formula & space group & theory & remark & result \\
\hline
Nb₄N₅ & I4/m & r²SCAN+rVV10//rev-vdW-DF2 & not checked against measurements & harmonic enthalpy of formation at 298 K (from solid Nb and N2 gas at 1 bar) -1.298 eV/atom \\
Rh₅B₄ & P6₃/mmc & r²SCAN+rVV10//rev-vdW-DF2 & not checked against measurements; has imaginary modes & harmonic enthalpy of formation at 298 K -0.422 eV/atom \\
cubic Hf₃N₄ & I4̄3d & RPBE//rev-vdW-DF2 & not checked against measurements & harmonic enthalpy of formation at 298 K (from solid Hf and N2 gas at 1 bar) -1.304 eV/atom \\
AlH₃ & R3̄c & rev-vdW-DF2 & not checked against measurements & harmonic enthalpy of formation at 298 K (from solid Al and H2 gas at 1 bar) -0.034 eV/atom \\
Pt₅Al₃ & Pbam & r²SCAN+rVV10//rev-vdW-DF2 & - & harmonic enthalpy of formation at 298 K -0.944 eV/atom \\
ScCl3 & R-3 & r²SCAN+rVV10//rev-vdW-DF2 & not checked against measurements; has imaginary modes; counts from a magnetic state of an element, which rev-vdW-DF2 finds nonmagnetic & harmonic enthalpy of formation at 298 K (from solid Sc and Cl2 gas at 1 bar) -2.499 eV/atom \\
TaBr₅ & Pnma & rev-vdW-DF2 & not checked against measurements & harmonic enthalpy of formation at 298 K (from solid Ta and Br2 gas at 1 bar) -1.164 eV/atom \\
monoclinic Nb₆C₅ & - & rev-vdW-DF2 & not checked against measurements & harmonic enthalpy of formation at 298 K -0.699 eV/atom \\
CdCl2-type NiI₂ & R3̄m & rev-vdW-DF2 & not checked against measurements; open d shells are described poorly without a U & harmonic enthalpy of formation at 298 K (from solid Ni and I2 gas at 1 bar) -0.375 eV/atom \\
Zr₅Al₄ & P6₃/mcm & r²SCAN+rVV10//rev-vdW-DF2 & - & harmonic enthalpy of formation at 298 K -0.466 eV/atom \\
Mo₈P₅ & Pm & rev-vdW-DF2 & not checked against measurements & harmonic enthalpy of formation at 298 K (from solid Mo and black phosphorus) -0.499 eV/atom \\
RhP₃ & Im3̄ & r²SCAN+rVV10//rev-vdW-DF2 & not checked against measurements & harmonic enthalpy of formation at 298 K (from solid Rh and black phosphorus) -0.665 eV/atom \\
Ti₃B₄ & Immm & r²SCAN+rVV10//rev-vdW-DF2 & not checked against measurements & harmonic enthalpy of formation at 298 K -1.023 eV/atom \\
V₅P₃ & P6₃/mcm & rev-vdW-DF2 & not checked against measurements & harmonic enthalpy of formation at 298 K (from solid V and black phosphorus) -0.797 eV/atom \\
Zr5Al3 & I4/mcm & optB88-vdW//rev-vdW-DF2 & - & harmonic enthalpy of formation at 298 K -0.376 eV/atom \\
ZrF₄ & P2₁/c & optB88-vdW//rev-vdW-DF2 & not checked against measurements & harmonic enthalpy of formation at 298 K (from solid Zr and F2 gas at 1 bar) -3.920 eV/atom \\
VO3 & C2/m & rev-vdW-DF2 & not checked against measurements; has imaginary modes; open d shells are described poorly without a U & harmonic enthalpy of formation at 298 K (from solid V and O2 gas at 1 bar) -2.050 eV/atom \\
Co₂B & I4/mcm & rev-vdW-DF2 & not checked against measurements & harmonic enthalpy of formation at 298 K -0.253 eV/atom \\
σ-Ta2Al & P42/mnm & RPBE//rev-vdW-DF2 & - & harmonic enthalpy of formation at 298 K -0.250 eV/atom \\
tetragonal WSi2 & I4/mmm & r²SCAN+rVV10//rev-vdW-DF2 & - & harmonic enthalpy of formation at 298 K -0.332 eV/atom \\
HfZn₂₂ & Fd3̄m & rev-vdW-DF2 & not checked against measurements & harmonic enthalpy of formation at 298 K -0.041 eV/atom \\
CrB-type NiB & - & RPBE//rev-vdW-DF2 & not checked against measurements & harmonic enthalpy of formation at 298 K -0.239 eV/atom \\
MoOBr4 & P-1 & optB88-vdW//rev-vdW-DF2 & not checked against measurements; has imaginary modes & harmonic enthalpy of formation at 298 K (from solid Mo and O2 gas at 1 bar and Br2 gas at 1 bar) -1.086 eV/atom \\
rutile NiF₂ & P4₂/mnm & RPBE//rev-vdW-DF2 & not checked against measurements; open d shells are described poorly without a U & harmonic enthalpy of formation at 298 K (from solid Ni and F2 gas at 1 bar) -1.634 eV/atom \\